Simulation summary

Calculations on Ta5Si (Cmmm, orthorhombic) with DFT (PBEsol) yield a volume per atom of 16.9 Å^3/atom.
Calculations on VPd2Pt (P4/mmm, tetragonal) (-2.4% isotropic strain within the (100) plane) with DFT (PBEsol) (remark: without LO-TO splitting) yield a highest Γ-point phonon frequency of 237 cm^-1.
With HISS, we obtain for molybdic oxide (Pbcm, orthorhombic) a calculated energy band gap of 3.23 eV. When MoO3 (Pnma) is measured, the optical gap is 3.05 eV (direct edge, optical spectra).
Calculations on TiGeO4 (Pmn21, orthorhombic) with HISS+SOC yield a calculated energy band gap of 4.14 eV.
With BEEF-vdW, we obtain for KLaSi2O6 (Fm-3m) a VRH shear modulus G of 135.3 GPa, an E_Hill of 332.8 GPa, a Hill-averaged Poisson ratio of 0.230, an aggregate compressional wave velocity VP of 8.436 km/s and a transverse wave speed cT in a polycrystalline solid of 4.997 km/s.
Calculations on Cu2GeS2Se (Imm2, orthorhombic) (+0.5% isotropic strain within the (001) plane) with HISS (remark: doubtful) yield a calculated direct gap Eg,dir of 1.218 eV.
With DFT (PBEsol), we obtain for Ti3RuPd4 (P4/mmm, tetragonal) a volume per atom of 14.7 Å^3/atom.
Calculations on LiPtF6 (R-3, rhombohedral) with OFR2 yield a mean density of states in a window of roughly ±0.2 eV centred on EF of 1.038 states/eV per atom.
With HSE03, we obtain for Cu2IrMg (P4/mmm, tetragonal) a wavenumber of the lowest-lying optical phonon at the Brillouin zone centre (negative if imaginary) of 159.0 cm^-1.
Calculations on Ba2AuO2F (R-3m, rhombohedral) with HSE06 hybrid DFT (remark: doubtful) yield a harmonic mean of the directional hole effective masses of 4.152 m_0.
With rVV10, we obtain for In2PbGeTe2 (Cm) a calculated energy band gap of 0.00 eV.
Calculations on PtPbSe (Pca21) with PET-MAD-S 1.6 (machine-learned potential) (remark: without LO-TO splitting) yield a highest Γ-point phonon frequency of 194 cm^-1.